Computed values

HSEsol gives Li₃CeBi₂ in #164 a maximum spin magnetic moment on a single atom of 0.994 μ_B.

r2SCAN+D3(BJ) gives LaOsGe₃(100) in #107 (slab thickness = 8.8 Å) (remark: doubtful) an electronic density of states near the Fermi level (within about 0.2 eV) of 0.465 states/eV per atom.

SevenNet-0 (machine-learned potential) predicts that Ba₂PdCuP₂ in #187 (remark: without LO-TO splitting) has a highest Γ-point phonon frequency of 174 cm^-1.

r2SCAN predicts that YMn₂PN in #63 has an E_form of -1.06 eV atom⁻¹.